At the vdW-DF-C09 level, a neutral missing Cl atom in a sheet of CrOCl (24-atom supercell) (remark: doubtful) shows an electron affinity of 4.78 eV.
According to DFT (PBEsol), a (110)-oriented vacancy-ordered double perovskite Cs2PbCl6 surface (film thickness 7.7 Å) has an electron affinity of 5.67 eV.